We ran DFT-HSE06 on Ba3CrTi2O9 (space group C2/m) and found that its high-frequency relative permittivity is 5.85, its index of refraction is 2.42, its birefringence Δn is 0.114, its normal-incidence reflectance below the band gap is 0.172 and its electronic polarizability is 27.8 Å³ per formula unit.

We ran r2SCAN+U on CaLaMnMoO6 (space group Pc) and found that its square root of the per-axis mean-square displacement (MSD) of Ca at 298 K is 0.091 angstrom, its square root of the per-axis mean-square displacement (MSD) of La at 298 K is 0.081 angstrom, its square root of the per-axis mean-square displacement (MSD) of Mn at 298 K is 0.075 angstrom, its square root of the per-axis mean-square displacement (MSD) of Mo at 298 K is 0.063 angstrom and its square root of the per-axis mean-square displacement (MSD) of O at 298 K is 0.091 angstrom.

We ran HSE06 + SOC on holes in K2LiVO4 (space group C2/m) (remark: The holes are so heavy that they may hop rather than move in bands, which the calculation assumes) and found that its 900 K Seebeck coefficient when doped to 1e+18 carriers per cubic centimeter is 902 μV K⁻¹, its 900 K Seebeck coefficient when doped to 1e+19 carriers per cubic centimeter is 703 μV K⁻¹, its 900 K Seebeck coefficient when doped to 1e+20 carriers per cubic centimeter is 505 μV K⁻¹ and its 900 K Seebeck coefficient when doped to 1e+21 carriers per cubic centimeter is 308 μV K⁻¹.

When ordered K2CuSb0.5As0.5 (space group Amm2) (temperature: 300 K) is calculated with r2SCAN+rVV10, the lattice thermal conductivity κL in the a direction is 1.2 W/m-K, the κ_lat (b axis) is 1.1 W/m-K and the lattice thermal conductivity along [001] is 1.0 W/m-K.

We ran HSE06 + SOC on holes in In4AsP3 (space group Amm2) and found that its maximum PF/τ at 300 K with a Seebeck coefficient of at least 100 μV/K in magnitude is 8.0 ×10¹⁰ W/(m K² s).

We ran DFT-r2SCAN on BaPdTeO6 (space group P312) and found that its pressure coefficient dω/dp of the highest optical phonon is 5.1 cm-1/GPa, its mode Grüneisen parameter γ of the highest optical phonon is 0.73, its min. Grüneisen γ (modes ≥ 50 cm-1) is -0.21 and its K0 is 96 GPa.

We ran r2SCAN+U on Ca2MoO4 (space group Pbca) (temperature: 300 K) and found that its lattice thermal conductivity κL in the a direction is 6.3 W/m-K, its κ_lat (b axis) is 5.8 W/m-K and its lattice thermal conductivity along [001] is 5.1 W/m-K.

When BaSrAuSb (space group F-43m) is calculated with r2SCAN+rVV10 and r2SCAN, the position of the strongest Raman peak is 104 1/cm, the Raman peak area percent (strongest line) is 68, the scattering efficiency of the strongest Raman line is 4300 ×10⁻⁹ per cm per sr, the total Raman efficiency S_tot is 6400 ×10⁻⁹ per cm per sr and the average electronic dielectric constant is 16.50.

When CaGeIrO6 (space group P-31c) (at 300 K) is calculated with DFT-r2SCAN, the median MFP of heat-carrying phonons is 38 nm, the thermal-conductivity-weighted median phonon group velocity is 2.8 km s⁻¹ and the median τ of heat-carrying phonons is 14 ps.

When electrons in Ge2SeS (space group P21/m) is calculated with HSE06 + SOC, the 300 K Seebeck coefficient when doped to 1e+18 carriers per cubic centimeter is -590 μV K⁻¹, the 300 K Seebeck coefficient when doped to 1e+19 carriers per cubic centimeter is -393 μV K⁻¹, the 300 K Seebeck coefficient when doped to 1e+20 carriers per cubic centimeter is -199 μV K⁻¹ and the 300 K Seebeck coefficient when doped to 1e+21 carriers per cubic centimeter is -46 μV K⁻¹.

When Ag2AlSbTe4 (space group I-4) is calculated with r2SCAN and r2SCAN+rVV10, the low-frequency dielectric constant is 20.9.

When electrons in SrLaAgSeS2 (space group Cmcm) is calculated with HSE06 + SOC, the 900 K Seebeck coefficient when doped to 1e+18 carriers per cubic centimeter is -639 μV K⁻¹, the 900 K Seebeck coefficient when doped to 1e+19 carriers per cubic centimeter is -441 μV K⁻¹, the 900 K Seebeck coefficient when doped to 1e+20 carriers per cubic centimeter is -248 μV K⁻¹ and the 900 K Seebeck coefficient when doped to 1e+21 carriers per cubic centimeter is -88 μV K⁻¹.

When Sr3CaMn2O8 (space group P4mm) is calculated with r2SCAN+U, the highest phonon frequency ω_max is 813 1/cm, the highest Γ-point LO phonon wavenumber is 725 1/cm, the centroid of the phonon DOS is 318 1/cm, the first-moment Debye temperature is 611 K, the largest gap in the phonon spectrum is 0 1/cm and the zero-point vibrational energy is 59.2 meV/atom.

We ran HSE06 + SOC on hole-type charge carriers in CaGa2Se2S2 (space group Cccm) and found that its peak τ-scaled power factor σS²/τ at 300 K is 8.7 ×10¹⁰ W/(m K² s), its peak τ-scaled power factor σS²/τ at 600 K is 21 ×10¹⁰ W/(m K² s) and its peak τ-scaled power factor σS²/τ at 900 K is 34 ×10¹⁰ W/(m K² s).

We ran DFT-r2SCAN on BaAg5 (space group P6/mmm) and found that its bulk resistivity at room temperature is 22.0 μΩ cm.

When CdC2H3PO3·H2O (space group Pmn21) is calculated with DFT-r2SCAN, the powder d_eff is 0.44 pm/V, the max. d_SHG (all polarizations parallel) is 1.03 pm/V and the Miller's delta is 0.076 pm/V.